{"compound": "β-V2N", "space_group": "P-31m", "method": "r2SCAN meta-GGA", "electrical resistivity of a square nanowire 8 nm wide at 300 K (r2SCAN, with any SOC correction) [micro-ohm cm]": 39.9, "τ_Drude (300 K, r2SCAN, SOC-corrected where applicable) [fs]": 10.5, "ρph(77 K) from Ziman's formula (r2SCAN, with any SOC correction) [micro-ohm cm]": 3.31, "unscreened plasma frequency (r2SCAN, spin-orbit corrected where applicable) [eV]": 3.54, "temperature coefficient of the phonon-limited resistivity at 300 K (r2SCAN, with any spin-orbit correction) [% per K]": 0.409, "electrical resistivity anisotropy ratio (max/min)": 1.37}
{"compound": "TiNb4MoSn2 intermetallic", "space_group": "P-4m2", "method": "r2SCAN meta-GGA", "E_form [eV/atom]": -0.22}
{"compound": "bismuth zinc aluminum telluride (BiZn2AlTe2)", "space_group": "P3m1", "method": "HSE06 hybrid DFT", "calculated minimum direct energy gap [eV]": 1.21}
{"compound": "tantalum iron zinc silicide (Ta2Fe4ZnSi)", "space_group": "P4/mmm", "method": "r2SCAN+rVV10", "density [g/cm³]": 11.59, "formation energy ΔEcp relative to the most competing phases [meV/atom]": 133, "cohesion energy [eV/atom]": 5.52}
{"compound": "bismuth tin telluride (Bi2Sn3Te6)", "space_group": "C2/m", "system": "(20-1) surface", "method": "r2SCAN+rVV10", "specific surface energy [J m⁻²]": 0.35}
{"compound": "lanthanum yttrium antimonide (LaY3Sb4)", "space_group": "Pm-3m", "method": "Meep, on r2SCAN", "WGP extinction ratio at 365 nm [dB]": 27.6, "wire-grid polarizer transmittance at 365 nm [%]": 66}
{"compound": "CaGeSe2", "space_group": "Pm", "method": "r2SCAN+rVV10", "largest principal value of the r2SCAN BTE lattice thermal conductivity tensor at 300 K [W/m-K]": 5.63}
{"compound": "YHF", "space_group": "P4/nmm", "system": "spin-orbit: if heavy", "method": "phonons alone in r2SCAN, at 300 K", "phonon contribution to the electrical resistivity at 300 K at the r2SCAN level, with any spin-orbit coupling (SOC) correction included [micro-ohm cm]": 29.53, "conduction-electron mean free path at 300 K calculated with r2SCAN plus any correction for spin-orbit interaction [nm]": 6.9}